{"formula": "Sb2Sc2Se3Te3", "case": "Pb(Sb) defect (3-fold site) in a sheet, 12.5% Pb substitution", "xc": "PBEsol", "remark": "doubtful", "workfunction [eV]": 4.89}
{"formula": "In4Mg5Pd4", "sg": "P-1", "case": "B(i) (q = 0) defect, supercell size: 26 atoms, reference: pure elements", "xc": "PBEsol", "defect formation enthalpy ΔHf [eV]": 2.29}
{"formula": "AsBaCdF", "sg": "P4/nmm", "case": "(100) surface plane, slab thickness = 13.1 Å", "xc": "r2SCAN", "calculated Eg [eV]": 1.29}
{"formula": "AuRu4Sc5", "sg": "P4/mmm", "case": "(110) surface plane, slab thickness = 4.5 Å", "xc": "PBEsol", "workfunction [eV]": 3.44}
{"formula": "CaGe3V", "sg": "P63/mmc", "case": "(11-20) surface plane, slab thickness = 6.1 Å", "xc": "HISS", "near-Fermi-level density of states (DOS, window half-width ≈ 0.2 eV) [states/eV per atom]": 0.473}
{"formula": "HfNiPtZn", "sg": "I-4m2", "case": "(100) surface plane, slab thickness = 5.9 Å", "xc": "PET-OMat-S (machine-learned potential)", "surface energy σ [J/m²]": 1.68}
{"formula": "Co2Ge3O8", "sg": "C2/m", "case": "(100) surface plane, slab thickness = 4.8 Å", "xc": "HSE06", "surface energy σ [J/m²]": 0.60}
{"formula": "CN2O2Y2", "sg": "P63/mmc", "xc": "PBE0", "calculated largest energy gap near the Fermi level [eV]": 5.917, "calculated occupied-unoccupied gap [eV]": 5.917}
{"formula": "BRh3Sn", "sg": "P4/mbm", "case": "(100) surface plane, slab thickness = 11.4 Å", "xc": "r2SCAN", "surface energy σ [J/m²]": 1.74}
{"formula": "CGe", "sg": "P2/m", "case": "2D sheet, 2-layer", "xc": "rVV10", "workfunction [eV]": 4.43}
{"formula": "Ba5La3S8", "sg": "R-3m", "case": "Cs substituting for Ba (site 2 of 3), 1 in 10", "xc": "r2SCAN+SOC", "near-Fermi-level density of states (DOS, window half-width ≈ 0.4 eV) [states/eV per atom]": 0.313}
{"formula": "tetragonal GdNbO4", "case": "(001) surface plane, slab thickness = 5.5 Å", "xc": "PBEsol", "surface energy σ [J/m²]": 0.84}
{"formula": "Al2Ca3O6", "sg": "I4/mmm", "xc": "HSE06", "unit cell dimension a [angstrom]": 3.653, "cell length c [angstrom]": 18.91, "ρ [g/cm^3]": 3.554, "mean NN distance [angstrom]": 1.957, "separation of the closest pair of atoms [angstrom]": 1.780, "lab value": "Al2Ca3O6 (Pa-3): density 3.038 g/cm³"}
{"formula": "BiS2Sc", "sg": "C2/c", "xc": "PBEsol", "unit cell dimension a [angstrom]": 16.84, "cell length b [angstrom]": 3.636, "cell length c [angstrom]": 6.294, "ρ [g/cm^3]": 5.525, "mean NN distance [angstrom]": 2.588, "conventional unit cell angle β [deg]": 97.12}
{"formula": "Pb4S4SeSn", "sg": "C2", "case": "Sb(Sn) defect, 1/5 substitution", "xc": "SCAN+rVV10", "remark": "doubtful: it includes the strain energy of another functional's geometry", "substitution energy E_sub [eV]": 0.84}
{"formula": "Ca3O7V2", "sg": "I4/mmm", "xc": "r2SCAN", "cell volume per atom [Å^3/atom]": 11.3}
{"formula": "Al6NbW", "sg": "C2/m", "xc": "r2SCAN", "separation of the closest pair of atoms [angstrom]": 2.667}
{"formula": "Al5La3Ni", "sg": "P31m", "case": "Ni(Al) (q = 0) defect (9-fold site), supercell size: 27 atoms, reference: pure elements", "xc": "r2SCAN+rVV10", "defect formation enthalpy ΔHf [eV]": 0.07}
{"formula": "Ge2Si", "sg": "Cm", "xc": "revM06", "calculated largest energy gap near the Fermi level [eV]": 2.076, "calculated occupied-unoccupied gap [eV]": 2.076}
{"formula": "AgRh2Sr6", "sg": "P-31m", "case": "(10-10) surface plane, slab thickness = 12.7 Å", "xc": "r2SCAN+SOC", "near-Fermi-level density of states (DOS, window half-width ≈ 0.2 eV) [states/eV per atom]": 0.657}
{"formula": "HfO4V", "case": "film, in (001) orientation,, film thickness ca. 10 Å, Miller indices {110} in the underlying tetragonal lattice, S substitution at the outermost O positions", "xc": "mBEEF", "remark": "doubtful: the k-mesh, or the interpolation on it, may be too coarse", "magnetic moment per atom [μ_B/atom]": 0.20}
{"formula": "CsMo2O8V", "case": "film, in (10-10) orientation,, around 15 angstroms thick, outermost molybdenum swapped out for chromium", "xc": "HISS", "largest atomic spin magnetic moment [μ_B]": 1.581}
{"formula": "VAlF5", "sg": "Immm", "case": "(001) surface, 11.3 Å film", "xc": "r2SCAN+D3(BJ)-ATM", "E_vac − E_VBM [eV]": 6.05}
{"formula": "AsCuPd6", "sg": "I4/mmm", "xc": "r2SCAN", "enthalpy of formation [eV/atom]": -0.19}